DFT results

Nb2CS2, phosphorus atom occupying a sulfur lattice site in a sheet, P doping level: 12.5% / r2SCAN / height between the outermost atoms: 5.703 Å / mean distance from the doped site to its 3 nearest neighbours: 2.531 Å / change in area per atom: -0.430 %